compound  symmetry  system  theory  remark  result
monoclinic AlBiClS4Sb  Cm, no. 8  -  r²SCAN+rVV10  -  calculated band gap E_g 1.9 eV
cubic ordered Sr0.5Ca0.5Cd  Fm-3m, no. 225  -  optPBE-vdW  -  formation energy from the elements -0.4 eV per atom
tetragonal intermetallic Ta3Pd2  I4/mmm, no. 139  -  DFT-PBEsol  without LO-TO splitting  highest phonon wavenumber at q = 0 (without LO–TO splitting) 187 cm^-1
tetragonal BaHHgSb  P4/nmm, no. 129  -  DFT-r2SCAN  -  minimum optical phonon frequency ω_min at the Γ point (imaginary modes negative) 37.40 cm^-1
hexagonal intermetallic SrPt2Ag3  P6/mmm, no. 191  -  DFT-HSE06  without LO-TO splitting  highest phonon wavenumber at q = 0 (without LO–TO splitting) 219 cm^-1
tetragonal cesium gold bromide (Cs3AuBr2)  I4/mmm, no. 139  at the lattice parameters of Cs3AuI2  DFT-HSE06  -  average nearest-neighbour interatomic distance 3.810 angstrom; ⟨d⟩ from the Br site to its 6 NNs 3.855 angstrom
orthorhombic intermetallic CaPd2Al  Pmmn, no. 59  -  DFT-HSE06  -  calculated band gap E_g 0.0 eV
cubic intermetallic PtAgCu2  Fm-3m, no. 225  -  TM  -  volume 14 Å3/atom